{"formula": "O3 adsorbed on fluorinated anatase TiO2(101), with 5.2 terminal F and 5.2 bridging F per nm²", "case": "coverage 0.86 per nm², intact", "xc": "r2SCAN+rVV10", "total Bader charge summed over the adsorbate atoms, net of nuclear charge [e]": 0.01, "E_vac(after adsorption) − E_vac(before adsorption) [eV]": -0.19}
{"formula": "one Cu atom on free-standing pristine graphene, at 2% biaxial tension", "xc": "rev-vdW-DF2 on r2SCAN+rVV10 geometries", "remark": "not checked against measurements", "ΔE‡ for passage through the sheet, relative to the landing site [eV]": 8.18}
{"formula": "otherwise Cl-terminated Si(001)-(2×1)", "case": "reaction SiHCl3(g) → SiCl3* + H* (dissociative adsorption) at the two atoms of one dimer (bare Si and bare Si), 2.36 nm² cell", "xc": "transition-state theory on RPBE//r2SCAN+rVV10", "remark": "r2SCAN+rVV10 missed its lab check on barriers", "log10 of the reaction rate per free site (s⁻¹) from the gas phase at 1 Torr and 400 °C": -8.0, "log10 of the reaction rate per free site (s⁻¹) from the gas phase at 1 Torr and 600 °C": -5.9, "log10 of the reaction rate per free site (s⁻¹) from the gas phase at 1 Torr and 800 °C": -4.5, "log10 of the reaction rate per free site (s⁻¹) from the gas phase at 1 Torr and 1000 °C": -3.5}
{"formula": "the gas-phase dissociative ionization e⁻ + GeCl2(CO) → GeCl(CO)⁺ + Cl + 2 e⁻", "xc": "B2GP-PLYP-D3(BJ)//ωB97X-D3(BJ)", "remark": "not checked against measurements", "thermochemical threshold at 0 K [eV]": 10.98}
{"formula": "GaAs(110) (clean surface)", "case": "surface As atom (bonded to Ga, and to 2 O of the adsorbate; 1.4 Å above the adsorbate-free surface's top heavy atom) beside reacted O3 (split into O2 (on As and Ga) and O (on Ga)), coverage 0.74 per nm²", "xc": "r2SCAN ΔSCF on r2SCAN+rVV10 geometries", "remark": "its lab check passed, but had no case like this; other products may be lower", "initial-state term of ΔEB(As 3d5/2) relative to the substrate line [eV]": 1.62}
{"formula": "hydrogenated amorphous silicon carbide (a-SiC:H, 42 at.% H, Si40C44H60 cell)", "case": "one CO molecule, at one cell's lowest site, centred 2.3 Å from the nearest atom of the undisturbed glass, closest contact C to H 2.46 Å", "xc": "r2SCAN on r2SCAN+rVV10 geometries", "remark": "not checked against measurements; the glass is a bond-switching model; for the intact gas, which may also react with the glass", "E_sol (vs. free gas, < 0 if bound) [eV]": 0.18}
{"formula": "the reaction Ti(N(CH3)2)3(Cp)* → Ti(cyclo[CCHCHCHCH])(N(CH3)2)3* + H* on Si-terminated TiSi(210) (axes b < c < a)", "xc": "optB88-vdW//rev-vdW-DF2", "remark": "this method puts whole depositions too far uphill", "ΔE of reaction with adsorbates at infinite separation [eV]": -0.99}
{"formula": "O-vacancy defect in an a-In-Ga-O film composition of In:Ga = 1:5 (atomic)", "case": "Fermi level at the conduction band minimum, against ½O2", "xc": "DD-PBE0", "remark": "a learned potential made the glass; not checked against measurements", "σ over samples of min E_f + Em (long-range), charge +2 [eV]": 0.19}
{"formula": "bare (0001) face of ruthenium", "case": "reaction Ru(chd)(CO)3 → C9H7O3Ru* + H* (by C-H scission; Ru(chd)(CO)3 = tricarbonyl(1,3-cyclohexadiene)ruthenium) at a full inhibitor layer of 3-hexyne (bound by hexyne → C6H9* + ½ H2; 3.2 per nm²), less one molecule per cell,, 1.57 nm² cell", "xc": "r2SCAN+rVV10", "remark": "not checked against measurements", "apparent activation energy relative to the separated reactants [eV]": 0.68, "reaction barrier from the adsorbed state [eV]": 1.28, "TS energy on the inhibited surface relative to that on the uninhibited surface, each at its best site [eV]": 3.67}
{"formula": "amorphous Ga2O3", "case": "Ga atom (neighbours O at 1.89, 1.90, 1.93, 1.96 and 1.99 Å; nearest metal Ga at 2.94 Å; 4.72 Å from the defect) at an O vacancy (charge +1; the missing O was bonded to 3 Ga; nearest metals Ga at 1.7 Å, Ga at 1.9 Å, Ga at 2.5 Å, Ga at 3.0 Å and Ga at 3.5 Å)", "xc": "HSE06 on r2SCAN geometries", "remark": "not checked against measurements; a learned potential made the glass; this method's Ga and In couplings were 30 to 70% too small in two measured radicals; the isotropic part lacks core polarization; this form is never the stable one in HSE06", "isotropic hyperfine coupling a_iso of gallium-69 [MHz]": 50.7, "⁶⁹Ga hyperfine tensor eigenvalue closest to zero [MHz]": 47.4, "⁶⁹Ga hyperfine principal value (intermediate in magnitude) [MHz]": 47.9, "⁶⁹Ga hyperfine coupling Azz (largest-magnitude principal value) [MHz]": 56.7}
{"formula": "(100)-oriented copper with 3.9 × 10¹⁴ chlorine atoms/cm² added to its bare surface", "case": "recoil ejection of Cl from the surface, kick along the outward normal to the Cl atom, which has 4 Cl-Cu bonds to the surface and is outermost, 1.01 nm² cell at 0 K, one trajectory after a recoil of 3.758 eV", "xc": "r2SCAN molecular dynamics", "remark": "the fragment may still share charge with the slab where its flight was stopped", "instantaneous Ek of Cl in the surface-normal direction at 13.26 fs [eV]": 3.18, "instantaneous Ek of Cl in the surface-normal direction at 24.61 fs [eV]": 2.46, "instantaneous Ek of Cl in the surface-normal direction at 40.57 fs [eV]": 1.68, "instantaneous Ek of Cl in the surface-normal direction at 60.02 fs [eV]": 1.12, "instantaneous Ek of Cl in the surface-normal direction at 79.22 fs [eV]": 0.88}
{"formula": "gas-phase reaction CH3C(CH2)NCH2 → CH3CCH2 + CH2N", "xc": "a collision-limit estimate on ωB97M-V//PBE0-D3(BJ) with Lindemann falloff", "remark": "not checked against measurements", "lg(k_upper / s⁻¹) at 300 °C, 100 Pa of N2": -13.0}
{"formula": "gaseous SiCl2(OH2)", "case": "name: aquadichlorosilicon", "xc": "binary-encounter-Bethe (BEB) theory on Hartree-Fock orbitals with an ωB97M-V threshold", "remark": "not checked against measurements", "maximum total electron-impact ionization cross section [Å²]": 11.6, "electron kinetic energy at the ionisation cross-section peak (E_peak) [eV]": 70}
{"formula": "an adlayer of atomic Si on Mo(111)", "case": "1.2 nm² cell", "xc": "rev-vdW-DF2", "Φ at 0.8 adsorbates per nm² [eV]": 4.37, "q_Bader per adsorbate (average, 0.8 nm⁻²) [e]": -0.48, "Φ at 5.8 adsorbates per nm² [eV]": 5.23, "q_Bader per adsorbate (average, 5.8 nm⁻²) [e]": -0.41, "Φ at 6.7 adsorbates per nm² [eV]": 5.22, "q_Bader per adsorbate (average, 6.7 nm⁻²) [e]": -0.35}
{"formula": "low-density amorphous InGaZnO4 (5.53 g/cm³)", "case": "In atom (bonded to 5 O; 3.46 Å from the defect) at interstitial H (charge -1; as H on metal; nearest metals In at 1.8 Å, In at 2.1 Å, Zn at 2.9 Å, In at 3.4 Å and In at 3.5 Å)", "xc": "r2SCAN meta-GGA", "remark": "such values missed their lab check, which had only other elements; a learned potential made the glass; usually not the lowest form at this charge", "QCC C_Q for In-115 [MHz]": -131, "η (EFG)": 0.55}
{"formula": "isolated O⁰–Fe⁰ atom pair", "case": "lowest electronic state found, classical scattering by the repulsive part of the potential, O striking Fe at rest, by laboratory energy", "xc": "scalar-relativistic r2SCAN", "remark": "not checked against measurements", "nuclear stopping cross section at 129 eV [eV Å²]": 86.4, "nuclear stopping cross section at 386 eV [eV Å²]": 154, "nuclear stopping cross section at 1286 eV [eV Å²]": 260, "nuclear stopping cross section at 3859 eV [eV Å²]": 337}